## hexagonal Cu1 Sb1 Yb1 (P63/mmc), substitutional Ag on the Cu site, 1 in 8
HSE06 results
remark: doubtful
near-Fermi-level density of states (DOS, window half-width ≈ 0.4 eV): 0.059 states/eV per atom

## monoclinic Pd25 Ta9 Zn2 (Cm), close pair
r2SCAN+SOC results
near-Fermi-level density of states (DOS, window half-width ≈ 0.4 eV): 0.421 states/eV per atom